First-principles data

Calculations on FePdNi4 in F-43m with MACE-MPA-0 (machine-learned potential) yield a lowest zone-center optical phonon frequency (negative if imaginary) of 61.88 cm-1.
With MEAM (force field), we obtain for MnNi in R-3m, no. 166 a lowest zone-center optical phonon frequency (negative if imaginary) of 79.41 cm-1.
Calculations on Y2In2Se5S in Cm (-4.5% uniaxial strain along [001], other dimensions held) with rVV10 yield a lowest zone-center optical phonon frequency (negative if imaginary) of 27.48 cm-1.
With DFT (PBEsol), we obtain for Cd2AsI in I-42d a lowest zone-center optical phonon frequency (negative if imaginary) of 27.88 cm-1.